First-principles data

## MgBa₅ (space group C2/m)
r2SCAN+D3(BJ) results
volume per atom: 56 Å^3/atom

## Al₃As₂Sb (space group P31m), using the Ga₃As₂Sb cell parameters
HSE06 results
calculated minimum direct band gap: 1.591 eV

## DyNi2Pb (space group Fm-3m)
r2SCAN results
E_form: -0.1 eV atom⁻¹

## MnCoPt6Ni6 (space group Cm)
MACE-MPA-0 (machine-learned potential) results
volume per atom: 13 Å^3/atom